Computed values

Task: estimate the DD-PBE0 result for monoclinic KCN (Cc, no. 9).
Answer: calculated lowest direct bandgap 10.24 eV and optical transition energy (median) 15.10 eV

Task: estimate the r²SCAN result for Y2MnPd4As3 (P-4m2).
Answer: total magnetic moment per atom 0.5 Bohr magnetons per atom

Task: estimate the HSE result for La2CoPtC (P4/mmm).
Answer: heat of formation -0.5 eV/atom

Q: What does HISS give for tetragonal YRuPO (P4/nmm, no. 129) (biaxially strained by +1% in the (001) plane, cell otherwise fixed)?
A: The electronic DOS in a window of about ±0.2 eV centered on the Fermi energy is 0.224 states/eV per atom.

Q: What does TASK give for Ge2H6Cl5SeTa (Cmc21)?
A: The calculated lowest direct bandgap is 3.279 eV.

Q: What does PBEsol+SOC give for Cs2NaSmCl6 (Fm-3m) (at 2 GPa)?
A: The largest atomic spin magnetic moment is 4.964 μ_B and the largest magnitude of the atomic orbital moment μ_L is 2.420 μ_B.

Q: What does r²SCAN give for monoclinic Ru4Cu3Al3 (Cm, no. 8) (+1.6% (001) biaxial strain)?
A: The electronic DOS in a window of about ±0.2 eV centered on the Fermi energy is 0.851 states/eV per atom, the E(ε) − E(0) is 3.981 meV atom⁻¹ and the direction-averaged in-plane stress σ_ip (positive for tension) is 3.240 GPa.

Q: What does DFT-LDA give for tetragonal GaSe (I4/mmm, no. 139)?
A: The calculated bandgap is 0.0 eV.
When GaSe (phase not stated) is measured, the band gap is 2.09 eV (298 K).

Task: estimate the rev-vdW-DF2 result for GeS3 (P21/m) (at 1.5 GPa).
Answer: mean atomic volume 21 Å³ per atom

Task: estimate the GGA-PBEsol result for triclinic ordered Rb0.5K0.5HSO3 (P1, no. 1).
Answer: electron effective mass m* 1.38 m_0

Q: What does r²SCAN give for cubic Nb7Ru (Im-3m, no. 229) (+4.5% [001] uniaxial strain)?
A: The electronic DOS in a window of about ±0.2 eV centered on the Fermi energy is 1.019 states/eV per atom, the E(ε) − E(0) is 21.16 meV atom⁻¹ and the stress along the uniaxial loading direction (positive for tension) is 9.111 GPa.

Q: What does PET-OMAD-S (machine-learned potential) give for Rh2Pt5 (C2/m) (+2% uniaxial strain along [100])?
A: The E(ε) − E(0) is 3.729 meV atom⁻¹ and the stress along the uniaxial loading direction (positive for tension) is 3.994 GPa.

Q: What does r²SCAN give for tetragonal YMn2P2 (I4/mmm, no. 139) (remark: doubtful: it relaxed to a cell whose proportions differ from the given one's by over 8%)?
A: The mean atomic volume is 15 Å³ per atom.

Q: What does DFT-LDA give for V4CoNi4 (I4/mmm) (remark: doubtful: it includes the strain energy of another functional's geometry)?
A: The heat of formation is -0.1 eV/atom.

Q: What does r²SCAN give for orthorhombic Mn2Ir5Rh5 (Pmmm, no. 47) (shear strain of +3% between the [010] and [100] directions)?
A: The electronic DOS in a window of about ±0.4 eV centered on the Fermi energy is 0.953 states/eV per atom, the spin polarisation in the vicinity of the Fermi level is 26.03 % and the largest atomic spin magnetic moment is 3.468 μ_B.

Task: estimate the mBEEF result for orthorhombic Sr2HfS4 (Pbam, no. 55).
Answer: harmonic average of the effective mass of holes over crystal directions 0.699 m_0

Task: estimate the SevenNet-0 (machine-learned potential) result for monoclinic ordered CrGe2Se0.5Te2.5 (C2/m, no. 12).
Answer: lowest q = 0 optical phonon frequency ν_opt (minus sign if imaginary) -29.95 cm^-1

Q: What does r²SCAN give for tetragonal LaPtAuIn2 (P4/nmm, no. 129)?
A: The electronic DOS in a window of about ±0.2 eV centered on the Fermi energy is 0.599 states/eV per atom.

Task: estimate the GGA-PBEsol result for cubic SrVO3 (Pm-3m).
Answer: electronic DOS in a window of about ±0.2 eV centered on the Fermi energy 0.322 states/eV per atom

Q: What does GGA-PBEsol give for monoclinic In3PAs2 (Pm, no. 6) (ordered Pm structure with 50% unlike-atom pairs)?
A: The total energy minus that of the Pm configuration in which 44% of pairs are unlike is 0.794 meV atom⁻¹.

Task: estimate the r²SCAN+rVV10 result for orthorhombic V11Fe (Immm, no. 71).
Answer: mean atomic volume 13 Å³ per atom

Q: What does r²SCANh give for rhombohedral Ag3SnF7 (R3m, no. 160)?
A: The optical absorption threshold at 10 per micron is 4.190 eV, the power reflection coefficient at 589 nm is 7.240 %, the refractive index n (λ = 589 nm) is 1.736, the k (589 nm) is 0.003, the refractive index n (λ = 193 nm) is 1.569 and the k (193 nm) is 0.287.

Task: estimate the r²SCAN result for rhombohedral SrPtBr6 (R-3, no. 148) (at the lattice parameters of SrNiBr6).
Answer: bulk elastic modulus 36 GPa

Q: What does GGA-PBEsol give for tetragonal ZrRuZn5 (P4/mmm, no. 123)?
A: The mean atomic volume is 16 Å³ per atom.